DFT results

a-Ge32As14Se54 (at.%) by r²SCAN+rVV10 (remark: a learned potential made the glass) => density 4.450 g/cm^3, modulus of elasticity 21.1 GPa, CN_avg 2.76, average bond length 2.421 angstrom, formation energy -0.132 eV atom⁻¹
a-(HfO2)0.912(Al2O3)0.036(SiO2)0.052 by r²SCAN+rVV10 (remark: a learned potential made the glass) => density 8.718 g/cm^3, modulus of elasticity 137 GPa, mean number of nearest neighbours around a cation 6.10, average bond length 2.069 angstrom, formation energy -3.65 eV atom⁻¹
a-Si0.76Sc0.14Mg0.1O1.447N0.255 by a learned potential => density 2.594 g/cm^3, total atom concentration 74.34 atoms/nm³, mean cation co-ordination number 4.25
a-Hf0.78Y0.22O1.087N0.535 by r²SCAN+rVV10 (remark: a learned potential made the glass) => density 8.862 g/cm^3, modulus of elasticity 154 GPa, mean number of nearest neighbours around a cation 6.07, average bond length 2.178 angstrom, formation energy -3.06 eV atom⁻¹
a-(TiO2)0.529(Nb2O5)0.243(Al2O3)0.228 by r2SCAN meta-GGA (remark: a learned potential made the glass) => static relative permittivity εr 18.6
a-(In2O3)0.492(Ga2O3)0.203(MgO)0.305 by r²SCAN with HSE06's shift (remark: a learned potential made the glass) => n (λ = 633 nm) 2.024
a-La0.92Hf0.08O1.362N0.118 by r2SCAN meta-GGA (remark: a learned potential made the glass) => static relative permittivity εr 28.8
W80Si20 metallic glass by r2SCAN meta-GGA (remark: a learned potential made the glass) => density 16.25 g/cm^3, CN_avg 12.4, average bond length 2.821 angstrom, formation energy 0.229 eV atom⁻¹
a-(SiO2)0.65(MgO)0.35 by HSE06 hybrid DFT (remark: a learned potential made the glass) => calculated energy gap including band tails 5.50 eV
a-In10Ge11Sb31Te48 (at.%) by r²SCAN with HSE06's shift (remark: a learned potential made the glass; this method failed a lab check: Tauc gap, between like materials) => calculated Tauc gap energy ET 0.413 eV
amorphous C52B27Si21 at 2.628 g/cm³ by r²SCAN+rVV10 (remark: a learned potential made the glass) => modulus of elasticity 297 GPa, average bond length 1.745 angstrom, formation energy 0.277 eV atom⁻¹, hydrostatic pressure -4.6 GPa
a-(ZnO)0.596(SnO2)0.281(Ga2O3)0.084(In2O3)0.039 by r²SCAN+rVV10 (remark: a learned potential made the glass) => density 5.981 g/cm^3, modulus of elasticity 104 GPa, mean number of nearest neighbours around a cation 4.83, average bond length 2.017 angstrom, formation energy -1.71 eV atom⁻¹
a-(In2O3)0.527(SiO2)0.244(WO3)0.137(MgO)0.092 by r²SCAN+rVV10 (remark: a learned potential made the glass) => density 6.097 g/cm^3, modulus of elasticity 96.3 GPa, mean number of nearest neighbours around a cation 5.34, average bond length 2.063 angstrom, formation energy -2.10 eV atom⁻¹
a-Ge32Sb20Te48 (at.%) by r²SCAN+rVV10 (remark: a learned potential made the glass) => density 5.701 g/cm^3, modulus of elasticity 27.6 GPa, CN_avg 2.91, average bond length 2.771 angstrom, formation energy 0.0601 eV atom⁻¹
a-Si0.36Al0.33Sr0.31O0.731N0.529 by r²SCAN+rVV10 (remark: a learned potential made the glass) => density 3.473 g/cm^3, modulus of elasticity 106 GPa, mean number of nearest neighbours around a cation 4.86, average bond length 2.135 angstrom, formation energy -2.36 eV atom⁻¹
amorphous Hf69Lu24Zr7 oxide by r²SCAN with HSE06's shift (remark: a learned potential made the glass) => calculated Tauc gap energy ET 5.38 eV, n (λ = 633 nm) 2.079
amorphous Nb63Ta29Ti8 oxide by r²SCAN+rVV10 (remark: a learned potential made the glass) => density 5.124 g/cm^3, modulus of elasticity 73.9 GPa, mean number of nearest neighbours around a cation 5.52, average bond length 1.956 angstrom, formation energy -2.92 eV atom⁻¹
a-Al0.42Y0.32Hf0.26O0.902N0.486 by r²SCAN+rVV10 (remark: a learned potential made the glass) => density 5.761 g/cm^3, modulus of elasticity 139 GPa, mean number of nearest neighbours around a cation 5.21, average bond length 2.109 angstrom, formation energy -2.82 eV atom⁻¹
amorphous Hf64Al36 oxynitride with 50% N by r²SCAN with HSE06's shift (remark: a learned potential made the glass) => calculated Tauc gap energy ET 3.47 eV, n (λ = 633 nm) 2.300
a-Ge25Sb10Se65 (at.%) by r2SCAN meta-GGA (remark: a learned potential made the glass) => static relative permittivity εr 10.7
a-(HfO2)0.453(Al2O3)0.176(ZrO2)0.289(Sc2O3)0.082 by r2SCAN meta-GGA (remark: a learned potential made the glass) => static relative permittivity εr 19.7
a-Si35N33H21C11 (2.658 g/cm3) by r²SCAN+rVV10 (remark: a learned potential made the glass) => modulus of elasticity 206 GPa, average bond length 1.798 angstrom, formation energy -0.625 eV atom⁻¹, hydrostatic pressure -1.7 GPa
amorphous La38Si38Y24 oxide by HSE06 hybrid DFT (remark: a learned potential made the glass) => calculated energy gap including band tails 5.55 eV
a-As38Te46Se16 (at.%) by r²SCAN+rVV10 (remark: a learned potential made the glass) => density 5.179 g/cm^3, modulus of elasticity 17.8 GPa, CN_avg 2.41, average bond length 2.600 angstrom, formation energy 0.0786 eV atom⁻¹
a-Te70Sb30 by r²SCAN+rVV10 (remark: a learned potential made the glass) => density 5.888 g/cm^3, modulus of elasticity 20.9 GPa, formation energy 0.0226 eV atom⁻¹
a-(HfO2)0.311(ZrO2)0.3(SiO2)0.278(Ta2O5)0.111 by r2SCAN meta-GGA (remark: a learned potential made the glass) => static relative permittivity εr 14.2
a-Ge13Te87 (at.%) by r²SCAN with HSE06's shift (remark: a learned potential made the glass) => n (λ = 1550 nm) 4.818
a-Ge13As37Sb8Te42 (at.%) by r²SCAN with HSE06's shift (remark: a learned potential made the glass) => n (λ = 1550 nm) 4.595
amorphous Si53B25Ge16Al6 oxide by r2SCAN meta-GGA (remark: a learned potential made the glass) => static relative permittivity εr 4.21
a-(B2O3)0.69(Y2O3)0.31 by r²SCAN with HSE06's shift (remark: a learned potential made the glass) => calculated Tauc gap energy ET 6.65 eV, n (λ = 633 nm) 1.707
amorphous As35Sb25S24Te16 by r²SCAN with HSE06's shift (remark: a learned potential made the glass) => n (λ = 1550 nm) 3.912
amorphous Hf75Nb25 oxide by r²SCAN+rVV10 (remark: a learned potential made the glass) => density 8.276 g/cm^3, modulus of elasticity 137 GPa, mean number of nearest neighbours around a cation 6.43, average bond length 2.085 angstrom, formation energy -3.49 eV atom⁻¹